Computed values

* YBi3C6N12 (space group R3): CAM-B3LYP (remark: doubtful: it includes the strain energy of another functional's geometry) Y2C3N6–Bi2C3N6 mixing energy (R-3c endmembers as reference) -1.794 meV atom⁻¹
* EuRhSi3 (space group I4mm), point defect V_Si (q = 0) (5-fold site), 25-atom supercell: HSE12 mean density of states in a window of roughly ±0.4 eV centred on EF 0.332 states/eV per atom, degree of spin polarisation around EF 7.16 %, net magnetic moment of the simulation cell (spin only) 34.7 Bohr magnetons, highest spin moment of any atom 6.895 Bohr magnetons
* Hf6Zr2Mn (space group P-62m), neutral Hf-on-Zr antisite, 27-atom cell, from the pure elements: r2SCAN formation energy E_f -0.03 eV
* TiPdSi (space group Pnma), point defect Zr_Ti, 1 out of 8: AM05 (remark: doubtful: it includes the strain energy of another functional's geometry) ΔE_sub -0.34 eV
* Rb2NaMnH6 (space group P-3m1), point defect V_Mn (q = 0), 60-atom supercell: r2SCAN+rVV10 (remark: doubtful: differences from other cells or methods may come from unequal k-meshes, smearings or other settings) highest spin moment of any atom 2.571 Bohr magnetons
* Cs3ReO4 (space group Imm2): HSE06 calculated largest Eg near the Fermi energy 2.989 eV, calculated gap between the highest occupied and lowest unoccupied levels 2.989 eV
* La2Ir2Cu (space group C2/m): HSE06 mean density of states in a window of roughly ±0.4 eV centred on EF 0.455 states/eV per atom
* In2HfSiO7 (space group Cm): LDA (remark: doubtful: it includes the strain energy of another functional's geometry) formation energy -2.73 eV per atom
* eta-Ti3N2(11-20), t_film = 8.9 Å: HSE06 (remark: doubtful: it includes the strain energy of another functional's geometry) surface energy 2.85 J m⁻²
* VW(001) (space group Imma), t_film = 17.4 Å: r2SCAN mean density of states in a window of roughly ±0.2 eV centred on EF 0.867 states/eV per atom
* Nb2GaC MAX phase (space group P63/mmc), Zn substituting for Ga, 1 in 8: PBEsol ΔE_sub 0.67 eV
* Cr4GeSe8 (space group R-3m), point defect Mn_Cr (site 2 of 2), 1 out of 8: HSE06 net magnetic moment of the simulation cell (spin only) 21.53 Bohr magnetons, highest spin moment of any atom 3.733 Bohr magnetons
* Ti3Ni13 (space group P-6m2), point defect Fe_Ni (next to 8 Ni and 4 Ti), 1 out of 39: r2SCAN mean density of states in a window of roughly ±0.4 eV centred on EF 0.765 states/eV per atom, degree of spin polarisation around EF -54.52 %, net magnetic moment of the simulation cell (spin only) 12.1 Bohr magnetons, highest spin moment of any atom 2.640 Bohr magnetons
* SrBiFeTiO6 (space group R3), point defect F_O (next to 1 Fe and 1 Ti), 1 out of 24: DD-r2SCANH (remark: not the ground state) calculated largest Eg near the Fermi energy 2.104 eV, calculated gap between the highest occupied and lowest unoccupied levels 0.371 eV, net magnetic moment of the simulation cell (spin only) 19 Bohr magnetons, highest spin moment of any atom 4.139 Bohr magnetons
* chalcopyrite zinc silicon diphosphide, point defect Mn_Si, 1 out of 10: PBEsol net magnetic moment of the simulation cell (spin only) 3 Bohr magnetons, highest spin moment of any atom 2.682 Bohr magnetons
* ordered Ba0.5Sr0.25Ca0.25(110) (space group F-43m), t_film = 13.3 Å: PBEsol WF 2.59 eV